We ran LDA on Pd3Pt5B4 (Cm) (remark: doubtful: it includes the strain energy of another functional's geometry) and found that its enthalpy of mixing ΔH_mix from the Pnnm end members Pd2B and Pt2B is -20.75 meV/atom.